Simulation summary

tetragonal SnTiSr2O6 (space group I4/m) (+3% uniaxial strain along [001]) was studied in SevenNet-l3i5 (machine-learned potential), where its E_strain equals 6.944 meV/atom and its σ (uniaxial, tension positive) equals 5.530 GPa. Within PBE+D3(BJ), rhombohedral Bi2SnPb (space group R3m) is found to have a V/N of 33.1 Å³/atom. orthorhombic RhRu5 (space group Pmm2) (+1.5% uniaxial strain along [100]) was studied in PET-OMAD-S (machine-learned potential), where its V/N equals 13.4 Å³/atom. In3GaS4 (space group Pm) (on the lattice of In3GaSe4) was studied in r²SCAN+D3(BJ), where its computed bandgap energy equals 0.91 eV. Within PBE, cubic PtRu3 (space group Pm-3m) is found to have an electronic density of states near the Fermi level (within about 0.2 eV) of 1.011 states/eV per atom and a mean magnitude of the group velocity on the Fermi surface of 5.863 10⁵ m/s. rhombohedral FeBi2AlO6 (space group R3) was studied in PBE0, where its computed bandgap energy equals 3.89 eV. Within MACE-MPA-0 (machine-learned potential), rhombohedral SnPbTe2 (space group R-3m) is found to have a V/N of 34.1 Å³/atom. Within rev-vdW-DF2, B2NSb (space group P-6m2) is found to have a theoretical density of 4.197 g/cm3, a nearest-neighbor distance averaged over all atoms of 1.933 angstrom, a unit-cell edge length a of 3.349 angstrom and an average distance from the Sb site to its 3 nearest neighbors of 1.933 angstrom. Within MACE-MPA-0+D3(BJ) (machine-learned potential), orthorhombic Al2InAs2Sb (space group Imm2) is found to have a bulk modulus B0 of 66 GPa. rhombohedral CoRh (space group R-3m) was studied in LDA (remark: not the ground state), where its net magnetic moment μ equals 0.69 μB per atom. Within PBEsol, cubic SnZrBa2O6 (space group Fm-3m) (at 5 GPa) is found to have an average high-frequency dielectric constant of 4.607, a zero-frequency electronic refractive index (directional average) of 2.146 and an optical anisotropy Δn (ne − no) of 0.000. Within r2SCAN, orthorhombic MgTaScAs (space group Pmmn) (on the lattice of ScTaInAs) is found to have a computed bandgap energy of 0.00 eV.